Simulation summary

crystal; space group; case; functional; volume [Å³ per atom]
SnGe2N4; P21/m; -1% biaxial strain in the (100) plane; r²SCAN; 13.6
rhombohedral Ir1 Ni3 Si8; R-3m, no. 166; (0001) biaxial strain, ε = +1.2%; GFN1-xTB (tight binding); 15.5
WTiGe2Si2; P4mm; -; r²SCAN; 14.6
tetragonal Cs1 F4 Li1 Zn1; P4/mmm, no. 123; -; PBE; 17.2